{"formula": "B3InN2P2", "sg": "#25", "case": "biaxial ε∥ = -1.5%, (010) plane", "xc": "r2SCAN+rVV10", "longest N–neighbour distance in the first coordination sphere [Å]": 1.650, "(010) out-of-plane strain [%]": 0.236}
{"formula": "FeIr2Rh intermetallic", "sg": "#119", "xc": "SevenNet-l3i5 (machine-learned potential)", "remark": "without LO-TO splitting", "highest optical phonon frequency at Γ [cm⁻¹]": 179}